Computed values

Crystal  Symmetry  Functional  Elastic constant (C11) [GPa]  Elastic constant (C12) [GPa]  Elastic constant (C13) [GPa]  Elastic constant (C22) [GPa]  Elastic constant (C23) [GPa]  Elastic constant (C33) [GPa]
Ti₂VRh₅  Pbam, #55  r2SCAN  369  156  186  352  210  299